Q: What does LDA give for titanium(III) oxide (R-3c, no. 167)?
A: The lowest zone-center optical phonon frequency (negative if imaginary) is 219.3 1/cm.

Q: What does PBEsol give for a sheet of SbVC2 (-1.2% biaxial strain in its plane) (remark: doubtful)?
A: The valence band maximum below the vacuum level is 6.04 eV.

Task: estimate the PBE+D3(BJ) result for ordered Cd0.5Zn0.5S0.75Se0.25 (P3m1, no. 156) (uniaxial strain ε = +2.4% along [1-100]).
Answer: electron effective mass 0.14 m_0

Task: estimate the LDA result for the potassium bismuth tin oxide KBiSn2O6 (Amm2, no. 38).
Answer: electron effective mass 0.30 m_0